Simulation summary

formula, space group, case, method, remark, result
MgSeO4, Cmcm, same cell size and shape as MgMoO4, r2SCAN, -, calculated smallest direct gap 3.790 eV
Li2InAlSeS3, P1, -, vdW-DF2, -, formation energy -1.35 eV/atom
CoPt2, Immm, same cell size and shape as RhPt2, optB86b-vdW, -, density of states within about 0.2 eV of the Fermi level 1.065 states/eV per atom; mean Fermi velocity 3.474 10⁵ m/s; spin polarisation near the Fermi level -44.18 %; largest spin moment on one atom 1.981 μB
NbIrSn, F-43m, -, rSCAN, -, calculated smallest direct gap 1.331 eV
Sn2PbZnSeTe3, Amm2, -, PET-MAD-S 1.6 (machine-learned potential), -, volume 32.0 Å³/atom
HfNi4Pt, F-43m, -, SevenNet-l3i5 (machine-learned potential), -, longitudinal speed of sound in a polycrystal 4.709 km/s; transverse speed of sound in a polycrystal 2.282 km/s; elastic Debye temperature 326.3 K
TaCr, Pm-3m, -, PBEsol, -, volume 14.4 Å³/atom
ZrTiBSe, P-6m2, -, LAK, -, volume 16.4 Å³/atom
AgIn5, P-62m, -, PBEsol+D3(BJ), -, volume 22.6 Å³/atom
Y2AlSi2, Immm, "(001) biaxial strain, ε = +1%", HSE06, -, calculated band gap 0.00 eV
ZrPd6Sb, P4/mmm, -, PBEsol, -, lowest optical phonon at the zone centre (negative if imaginary) 75.53 cm⁻¹; resistivity from phonons at 300 K (in the basal plane) 38.23 μΩ cm; resistivity from phonons at 300 K (along c) 60.87 μΩ cm; electron-phonon coupling constant λ 0.349; electrons' mean free path at 300 K 4.997 nm
TiTaMnNi, F-43m, "+1% biaxial strain parallel to (001), zero out-of-plane strain", r2SCAN, without LO-TO splitting, highest zone-center phonon frequency 259 cm-1
HfZrSi2O8, I-4, "(001) biaxial strain, ε = -2.4%", HSE06, -, calculated smallest direct gap 6.527 eV
BiSbV2O8, P2, +4.5% biaxial strain in the (100) plane, BEEF-vdW, -, volume 19.7 Å³/atom
W2Ni, I4/mcm, -, revTPSS, -, density of states within about 0.2 eV of the Fermi level 1.017 states/eV per atom
defect zinc-blende Si3P4, -, -, LDA, -, formation energy -0.14 eV/atom